Computed values

With r2SCAN+rVV10, we obtain for K2NaCdBr5 in Cmc21 a field gradient Vzz (Na) of 0.43 ×10²¹ V/m², a field gradient's asymmetry (Na) of 0.77, a quadrupole coupling size (Na) of 1.07 MHz, a highest NQR line (Na) of 0.587 MHz, a field gradient Vzz (Cd) of -4.85 ×10²¹ V/m² and a field gradient's asymmetry (Cd) of 0.05.